gaseous Ni(O)H, name: hydridooxonickel by ωB97M-V//ωB97X-D3(BJ) → Ni 3d character of the excess-electron orbital in the relaxed anion 73 %, Ni 4s character of the excess-electron orbital in the relaxed anion 19 %, O 2p character of the excess-electron orbital in the relaxed anion 7 %, √⟨r²⟩ of the excess-electron orbital at the anion's equilibrium structure 1.0 Å